Q: What does r2SCAN molecular dynamics give for the recoil ejection of Cl from the surface of amorphous HfO2 initially with 6.7 OH per nm², after 1.7 per nm² of the OH were replaced with Cl (Cl bonded to 2 Hf atoms of the slab and 2.32 Å lower than the highest atom, initial velocity along the outward normal, 1.19 nm² supercell, T = 0 K) (remark: not checked against measurements; it probably comes clear as an ion, and the cost of making it neutral is counted; a learned potential made the glass; from the kinematics of one elastic head-on hit from behind, so not a sputtering threshold)?
A: The minimum incident He ion energy to reach the recoil threshold is 18.5 eV, the minimum incident Ne ion energy to reach the recoil threshold is 7.30 eV, the minimum incident Ar ion energy to reach the recoil threshold is 6.78 eV, the minimum incident Kr ion energy to reach the recoil threshold is 8.08 eV, the minimum incident Xe ion energy to reach the recoil threshold is 10.1 eV and the threshold electron energy for knock-on ejection is 99.4 keV.

Q: What does rev-vdW-DF2 give for an ordered monolayer of the sulfonic acid C12H26O3S (R-SO3H → RSO3* + H*, R = dodecyl, H* on a surface anion) on bare (1-102)-oriented α-Al2O3 substrate (Γ = 4.11 molecules nm⁻², 1/cell) (remark: this kind of calculation missed its lab check; such tilts were far too large)?
A: The θ_tilt of the chains (vs surface normal) is 42 degrees.

Q: What does RPBE//rev-vdW-DF2 give for atomic H adsorbed on Ir(111) precovered with 2.5 (Cp) per nm² (1.61 nm² cell) (remark: the same calculation in rev-vdW-DF2 missed its lab check on clean surfaces)?
A: The E_f [reference species: H2(g)] is -0.29 eV.

Q: What does HISS give for La substituting for Zr in zircon-type ZrSiO4 (spin magnetic moments of 1 and 0 μB in charge states 0 and -1, respectively)?
A: The generalised configuration coordinate offset ΔQ between the 0 and -1 charge states is 3.21 amu^½ Å and the largest shift in atomic position between the relaxed 0 and -1 charge states is 0.40 Å.

Q: What does harmonic transition-state theory on RPBE//rev-vdW-DF2 give for Co(0001): cyclo[C(CH3)(NCH3)N(CH3)SiH]* → cyclo[C(CH3)(NCH3)N(CH3)Si]* + H* (remark: no saddle was found on the path)?
A: The log10 of the forward rate coefficient in s⁻¹ at 200 °C is 13.0, the log10 of the forward rate coefficient in s⁻¹ at 300 °C is 13.1, the log10 of the forward rate coefficient in s⁻¹ at 400 °C is 13.1 and the common logarithm of the rate constant of the back reaction in s⁻¹ per site, at 300 °C and unit coverages is 9.9.

Q: What does r2SCAN+rVV10 give for a zero-bias junction of w-Ga0.67Sc0.33N(0001) with Ta-terminated TaC(111) on both sides (thickness: 8 cation planes, alloy ordering: zigzag chains of the minority cation, electrodes: B1 TaC strained to the film, model: abrupt, single-domain, interface: the one P points away from) (remark: not checked against measurements)?
A: The 2D density of Ga(film)···Ta(electrode) close contacts is 21.1 per nm², the min. contact length (film Ga to electrode Ta) is 3.31 Å and the ⟨d⟩ of Ga(film)–Ta(electrode) contacts is 3.32 Å.

Task: estimate the HSE06 on r2SCAN geometries result for an O atom (bonded to 3 In at 2.03 to 2.17 Å) in In2O3 with an amorphous structure (no defects, quench #7) (remark: such values missed their lab check; a learned potential made the glass; the sign means little, as η is near 1).
Answer: C_Q (e²qQ/h) of ¹⁷O -3.50 MHz

Task: estimate the HSE06 on r2SCAN geometries result for an In atom (bonded to 4 O and 1 H; to 5 O without the defect; 2.26 Å from the defect) at an O vacancy holding one H (charge +1; as H on metal; the missing O was bonded to 3 In and 1 Ga; nearest metals Ga at 1.7 Å, In at 2.4 Å, In at 2.4 Å, In at 2.8 Å and Zn at 3.5 Å) in amorphous In-Ga-Zn oxide (In:Ga:Zn = 5:1:6) (remark: such values missed their lab check, which had only other elements; a learned potential made the glass).
Answer: indium-115 quadrupolar coupling C_Q -227 MHz

Task: estimate the HSE06-D3(BJ)//r2SCAN+rVV10 with a ωB97M-V cluster correction result for the reaction Mg-O-H* + SiCl4 → Mg-O-SiCl3* + HCl (next cycle's ligand exchange; following O-H* + MgCp2 → O-Mg(C5H5)* + CpH and then O-Mg(C5H5)* + H2O → O-Mg(OH)* + CpH; the grafted Mg is bonded to two O and one OH of the surface) on hydroxylated α-cristobalite SiO2(101) (single silanols, 4.9 OH/nm²) (in-plane supercell area of 1.63 nm²) (remark: r2SCAN+rVV10 missed its lab check on barriers; a higher saddle may lie on the way; the starting surface has a lower form).
Answer: ΔE‡ from an intermediate 0.61 eV, transition-state energy relative to the separated reactants -1.00 eV, reverse barrier, transition-state energy minus that of an intermediate 0.23 eV and maximum rise in energy from any state to a later one on the full reaction and desorption profile 0.80 eV

Q: What does r2SCAN on HSE06 geometries give for the O vacancy neighboring Ti substituting for Zr in monoclinic ZrO2 (charge +1, spin 1/2, on the O site with 3 Zr at a mean 2.09 Å, about C1 symmetry, nucleus: O with 2 Zr at 2.00 to 2.12 Å and 1 Ti at 2.11 Å, 2.11 Å from the atom with the most spin) (remark: the sign means little, as η is near 1)?
A: The C_Q(¹⁷O) is 1.63 MHz.

Task: estimate the result of a mean-field microkinetic model on RPBE//rev-vdW-DF2 (worse than guessing on published processes) for thermal NiSi ALD (substrate: Ni/Si-terminated NiSi(111), first pulse: CpNi(NO), second pulse: SiH3N(CH3)2) (doses: 10 Pa for 2 s then 100 Pa for 10 s, with 5 s purges) (remark: this model missed its lab check; the model has no sink for the precursor's carbon, so any that stays limits growth; saturation is unsure, as dense layers rebuild the surface; no growth of NiSi, with solid SiO2 favoured; that may be false, as this functional puts deposition too far uphill).
Answer: net Ni loading per cycle at T = 100 °C 0.0052 atoms/nm², net Si loading per cycle at T = 100 °C 0.00 atoms/nm², net Ni loading per cycle at T = 300 °C 0.00 atoms/nm² and net Si loading per cycle at T = 300 °C 0.012 atoms/nm²

Task: estimate the r2SCAN result for Si substituting for In neighboring Be substituting for In in zinc-blende InP (charge 0, Cs symmetry, local vibrational mode: the 10th highest of 12 found about its light atoms, in a phonon gap) (remark: its lab check passed, but had no case like this; further local modes may be missing; the cell may be too small).
Answer: harmonic frequency ω 241 cm-1